crystal; space group; method; calculated band gap Eg [eV]
HfZrSn2O8; Pm; HSEsol; 4.32